compound	space group	system	theory	remark	result
Ti5In	P-62m	-	MACE-MPA-0 (machine-learned potential)	-	second-order elastic constant C<sub>44</sub> 37.00 GPa; ν<sub>VRH</sub> 0.366; polycrystalline longitudinal sound velocity 5.316 km s⁻¹; transverse sound velocity v<sub>t</sub> of the polycrystalline aggregate 2.440 km s⁻¹; Debye temperature from elastic wave velocities 313.0 K
Mg3SSe2	Immm	(010) surface, 10.7 Å film	BEEF-vdW	doubtful: it includes the strain energy of another functional's geometry	surface energy per unit area 0.41 J m⁻²